DFT results

With hybrid DFT (HSE06), we obtain for orthorhombic Li3CrF6 a computed energy band gap of 6.10 eV.
Calculations on the (116) surface of ZnGa3Al2As6 (P-4m2) with DFT (r2SCAN) yield an E_surf of 0.74 J/m^2.
With Boltzmann equation in r2SCAN+rVV10, we obtain for GeOsS (Pmn21) (temperature: 300) a direction-averaged lattice thermal conductivity κL at room temperature from dispersion-corrected r2SCAN of 27.8 W/m·K, a κ_lat along the lowest-conductivity axis (T = 300 K, BTE, r²SCAN) of 26.80 W/m·K, a max/min LTC anisotropy at room temperature (DFT-r2SCAN + BTE) of 1.10, a mean relative phonon linewidth at room temperature (BTE, r2SCAN) of 0.40 % and an off-diagonal fraction κOD/κL at room temperature (BTE, r2SCAN) of 0.00 %.
Calculations on LaInBiSb (P21/m) with DFT-PBEsol yield an electrical resistivity of a square nanowire 8 nm wide at room temperature (with SOC) of 54.0 micro-ohm cm.
With r2SCAN+U+rVV10, we obtain for LuCuO3 (P63cm) a total magnetic moment per atom of 0.00 μB/atom.
Calculations on Y3GaN2 (P63/mmc) with Meep, on r2SCAN yield an extinction ratio of the wire-grid polariser at a wavelength of 365 nm of 12.5 dB and a transmission of the wire grid at 365 nm of 65 %.
Calculations on Pt2Au4Ga (I4/mmm) with G₀W₀@r2SCAN yield a G0W0 quasiparticle lifetime of electrons 2 eV above the Fermi level of 18.0 fs, an inelastic mean free path of electrons at 2 eV from one-shot GW of 21.1 nm, an inelastic mean free path of electrons at 5 eV from one-shot GW of 3.7 nm, a τh at 2 eV (G₀W₀) of 13.5 fs and a hole IMFP at 2 eV (G0W0) of 3.5 nm.
Calculations on LiSi2BP4 (I-4) with hybrid DFT (HSE06) yield a computed Eg (direct) of 1.35 eV, a ρ of 2.51 g/cm³ and an energy relative to the most stable decomposition products of 137 meV per atom.
Calculations on AcAuSn (F-43m) with DFT (r2SCAN) yield a total magnetic moment per atom of 0.00 μB/atom.
Calculations on InGaAl5Sb5As2 (P1) with r2SCAN with the gap of HSE06, with independent particles yield a largest principal refractive index at 1310 nm of 3.36.
Calculations on TcOsGa2AlGe (C2) with DFT (r2SCAN) yield a mean atomic volume of 14.1 Å^3/atom.
Calculations on Al4SnSb2Se (I-42m) (temperature: 300) with Boltzmann equation in PET-MAD, on a structure that the potential relaxed and DFT didn't yield an average κL at room temperature (MLIP, BTE) of 21.42 W/m·K, a highest principal lattice thermal conductivity at room temperature from the Peierls–Boltzmann equation with a machine-learned force field of 22.09 W/m·K, a lowest directional lattice thermal conductivity at room temperature from the Boltzmann transport equation with a machine-learning interatomic potential of 20.09 W/m·K, a ratio of maximum to minimum directional lattice thermal conductivity at room temperature from the Boltzmann transport equation with a machine learning interatomic potential of 1.10, an average isotopically pure lattice thermal conductivity at room temperature (BTE, machine-learning potential) of 22.16 W/m·K and an average phonon linewidth as a percentage of frequency at room temperature from a BTE calculation with a machine learning potential (MLP) of 0.41 %.
With DFT (r2SCAN), we obtain for Sc6Au5 (Immm) a formation enthalpy of -0.75 eV per atom.
With hybrid DFT (HSE06), we obtain for K2TaNbO6 (R3m) a computed energy band gap of 3.73 eV. Measurements on KTa0.5Nb0.5O3 (alloy) find a band gap of 3.6 eV.
With r2SCAN+rVV10, we obtain for KNbTe2 (R3m) a computed energy band gap of 0.79 eV.
Calculations on NaTi2BrCl8 (C2/c) with r2SCAN+U+rVV10 yield a lattice thermal conductivity along the a axis at room temperature from the Boltzmann transport equation with r2SCAN+U of 0.52 W/m·K, a lattice thermal conductivity along the b axis at room temperature (BTE, r2SCAN+U) of 0.49 W/m·K, a κL along c at room temperature (r2SCAN+U, phonon BTE) of 0.75 W/m·K, a four-phonon scattering fraction for heat-carrying modes at room temperature from the Boltzmann transport equation with r2SCAN+U of 22.0 %, a MFP above which phonons contribute half of κL at room temperature from the Boltzmann transport equation with r²SCAN+U of 4.6 nm and an average κL at room temperature without isotope scattering (r2SCAN+U, phonon BTE) of 0.61 W/m·K.